EAM (force field) gives Co₃CuNi [Cm, #8] a transverse elastic wave velocity in the polycrystal of 2.755 km/s and an elastic Debye temperature θ_D of 410.6 K.

PET-OMat-S (machine-learned potential) predicts that ordered MgSc₂Sn₀.₅Si₁.₅ [Amm2, #38] has a transverse elastic wave velocity in the polycrystal of 3.759 km/s and an elastic Debye temperature θ_D of 458.0 K.

PET-OMAD-S (machine-learned potential) predicts that La3Pt4Zn2Cd2 [Imm2] has a transverse elastic wave velocity in the polycrystal of 1.258 km/s and an elastic Debye temperature θ_D of 153.2 K.

PET-OMat-S (machine-learned potential) gives La₂Y₄Li₅Ag [I4/mmm, #139] a transverse elastic wave velocity in the polycrystal of 1.850 km/s and an elastic Debye temperature θ_D of 206.7 K.